First-principles data

| compound | space group | method | remark | formation energy [eV/atom] |
|---|---|---|---|---|
| orthorhombic ordered AlP0.4Sb0.6 | Imm2, orthorhombic | GGA-PBEsol | - | -0.3 |
| monoclinic CsK2TlCl4 | P2/m, monoclinic | HSE | - | -1.8 |
| Pb3SnSe3S | Cm | PET-OMat-S (machine-learned potential) | - | -0.5 |
| tetragonal MgNb2Ti | P4/mmm, tetragonal | LAK | - | 0.1 |
| cubic LiAlC | F-43m, cubic | GGA-PBEsol | - | -0.1 |
| rhombohedral BaIrGa2 | R-3m, rhombohedral | rev-vdW-DF2 | doubtful: it includes the strain energy of another functional's geometry | -0.5 |
| Rb2NaInICl3 | Pm | r²SCAN | - | -1.7 |
| hexagonal WNi2 | P6/mmm, hexagonal | GGA-PBEsol | - | -0.1 |
| tetragonal YRuPO | P4/nmm, tetragonal | rSCAN | - | -2.3 |
| cubic TaZrWMo | F-43m, cubic | HSE | doubtful: it includes the strain energy of another functional's geometry | 0.1 |
| tetragonal Cd2SnPbSb4 | I-4, tetragonal | GGA-PBEsol | - | 0.1 |
| tetragonal CdGa2SiAs4 | I-42m, tetragonal | r²SCAN | - | -0.3 |
| rhombohedral Ga5NP3As | R3m, rhombohedral | LDA | - | -0.3 |
| trigonal HfZr2TaN4 | P3m1, trigonal | r2SCAN+SOC | - | -1.7 |
| tetragonal MgCdZn2Te4 | I-4, tetragonal | SCAN | doubtful: it includes the strain energy of another functional's geometry | -0.6 |
| triclinic ordered Al0.5Ga1.5Te3 | P1, triclinic | PET-OMAD-S (machine-learned potential) | - | -0.3 |